## Ca2Al3Ga5 (C222)
optB88-vdW results
remark: doubtful: it includes the strain energy of another functional's geometry
energy of mixing from CaAl4 and CaGa4 in the I4/mmm structure: -43.35 meV/atom